First-principles data

hexagonal intermetallic Fe<sub>6</sub>GaSn [No. 187], magnetic moments reversed on every other (0001) plane; PBE; magnetic moment: 0.0 Bohr magnetons per atom